DFT results

RbNaTl₂Cl₄ (space group P2/m); r2SCAN+rVV10; centroid of the occupied Cl 3p PDOS (E_VBM = 0) -1.81 eV
Ag₄Au₅ (space group I4/mmm); r²SCAN; reflectance trough wavelength 440 nm; R_min at the reflectivity dip 36 %